| formula | space group | case | theory | result |
|---|---|---|---|---|
| orthorhombic FeNi2 | Pmmm | - | PBEsol | volume 11 Å³/atom |
| Hf2NiPtGe2 | P-4m2 | - | PET-OMat-S (machine-learned potential) | bulk modulus B 143 GPa |
| hexagonal Laves phase TaCr2 | - | neutral vacancy on the tantalum sublattice, 36-atom cell | PBEsol | mean radial shift ⟨Δr⟩ of the defect's first neighbours (negative if inward) -0.026 angstrom; largest host-atom relaxation distance 0.088 angstrom |
| TaWGe4 | Cmmm | (100) surface, 4.7 Å film | WC | work function φ 4.4 eV |